{"formula": "cadmium indium aluminum telluride CdInAlTe4", "sg": "I-4", "case": "(100) surface", "xc": "HSE06, with the vacuum from r²SCAN", "ionization potential from the HSE06 hybrid functional [eV]": 6.33, "HSE06 electron affinity [eV]": 4.15}